## AuRh2Y2 [P4/mbm, no. 127]
PET-OMat-S (machine-learned potential) results
volume: 20.4 Å³ per atom

## ZrSe2 [P4/nmm], Bi substituting for Se (8-fold site), 1 in 16
HSE results
theoretical gap between filled and empty levels: 0.000 eV

## BaSi4O9 [P-6c2], Bi substituting for Si (6-fold site), 1 in 8
DFT-LDA results
net spin moment of the cell: 1 μB
largest spin moment on one atom: 0.223 μB

## Ni2CoFe [P-3m1, no. 164]
HSE results
density of states within about 0.2 eV of the Fermi level: 0.485 states/eV per atom
spin polarisation near the Fermi level: -57.57 %